Formula	Space group	Case	Method	Remark	⁶⁹Ga isotropic hyperfine coupling [MHz]	Dipolar hyperfine coupling T(⁶⁹Ga) (A∥ = A<sub>iso</sub> + 2T) [MHz]
wurtzite GaN	P63mc	Be on Ga's site next to a vacancy of N, charge +1, spin 1/2, about C3v symmetry, nucleus: Ga with 4 N at 1.93 to 1.98 Å, 3.08 Å from the atom with the most spin, mean of 6 alike	DD-PBE0 on HSE06 geometries	this charge is never the stable one; rough, as it's sensitive to the k-mesh; the isotropic part lacks core polarization	26.0	1.46